{"compound": "amorphous SiO2 film surface with an areal OH density of 4.1/nm²", "system": "tricarbonyl(1,3-cyclohexadiene)ruthenium adsorbed on a full inhibitor layer of bis(dimethylamino)dimethylsilane (bound by SiMe2(NMe2)2 + H* → SiC4H12N* + C2H7N; 2.1 per nm²), less one molecule per cell,, in-plane cell area 1.45 nm²", "method": "transition-state theory on ωB97M-V//r2SCAN+rVV10", "remark": "not checked against measurements; one patch of a glass that a learned potential made; the reference layer relaxed to a lower form; the slab has a lower form; with estimated vibrations", "Arrhenius activation energy of molecular desorption (250 °C) [eV]": 0.66, "log10 of the rate constant of molecular desorption in s⁻¹ (150 °C)": 10.2, "log10 of the rate constant of molecular desorption in s⁻¹ (250 °C)": 11.7, "log10 of the rate constant of molecular desorption in s⁻¹ (350 °C)": 12.7}
{"compound": "bare Ru(0001)", "system": "tetrakis(dimethylamido)hafnium adsorbed on a full inhibitor layer of 1,3-dimethylimidazol-2-ylidene (bound by IMe → C5H7N2* + ½ H2; 3.8 per nm²), less one molecule per cell,, 1.57 nm² cell", "method": "transition-state theory on r2SCAN+rVV10", "remark": "not checked against measurements; with estimated vibrations", "Arrhenius activation energy of molecular desorption (250 °C) [eV]": 0.97, "log10 of the prefactor of molecular desorption in s⁻¹ (250 °C)": 19.1, "log10 of the rate constant of molecular desorption in s⁻¹ (150 °C)": 7.6, "log10 of the rate constant of molecular desorption in s⁻¹ (250 °C)": 9.8, "log10 of the rate constant of molecular desorption in s⁻¹ (350 °C)": 11.3}